crystal	symmetry	case	theory	D_calc [g cm⁻³]	average nearest-neighbor distance [angstrom]	average Ca-site bond length (6 nearest neighbors) [angstrom]
CaV₂O₂F₈	C2/m	under an applied pressure of 1 GPa	rev-vdW-DF2	3.093	1.794	2.340